{"compound": "HCHO(ad) → HCO(ad) + H(ad) on EtCp/Ir(111) (EtCp precoverage 1.9 × 10¹⁴ cm⁻²)", "system": "surface cell area 1.61 nm²", "method": "RPBE//rev-vdW-DF2", "remark": "any barrier to entering the layer is left out; the saddle is mainly another motion than the bond's breaking", "E_a,app (from the gas-phase reactant) [eV]": 0.18}
{"compound": "surface reaction CH3OH_ads → CH3O_ads + H_ads on Rh(211) with 2.8 × 10¹⁴ cm⁻² of preadsorbed CH2CHCH2", "system": "surface cell area 1.07 nm²", "method": "RPBE//rev-vdW-DF2", "remark": "any barrier to entering the layer is left out", "E_a,app (from the gas-phase reactant) [eV]": 1.09}
{"compound": "elementary step CH3CH2OH* → CH3CH2O* + H* on the Ru(0001) surface precovered by 1.9 chd nm⁻²", "system": "1.59 nm² cell, chd: 1,3-cyclohexadiene", "method": "r²SCAN+rVV10//rev-vdW-DF2", "remark": "the same calculation in rev-vdW-DF2 missed its lab check on clean surfaces' barriers; any barrier to entering the layer is left out", "E_a,app (from the gas-phase reactant) [eV]": -0.09}
{"compound": "MoF6* → MoF5* + F* on Mo(321) precovered with 10.8 O/nm²", "system": "surface cell area 1.11 nm²", "method": "RPBE//rev-vdW-DF2", "remark": "the layer rearranges into a higher form than its reference, and a lower one may exist; further bonds break past the saddle", "E_a,app (from the gas-phase reactant) [eV]": -0.04}